Computed values

near-interface O vacancy with 2 incorporated H atoms in an amorphous Al2O3/bixbyite In2O3(001) stack, a-Al2O3 side of interface 1, d = 5.2 Å / HISS (remark: one site in one model; one charge is only metastable; the same calculation in HSE06 missed its lab check) / transition level above valence band of bixbyite In2O3 (+2/0): 4.30 eV